First-principles data

| Formula | Space group | System | Theory | Surface energy [J/m2] |
|---|---|---|---|---|
| TiNbO4 | Cmmm | (100) surface, 9.9 Å film | DFT-PBEsol | 0.96 |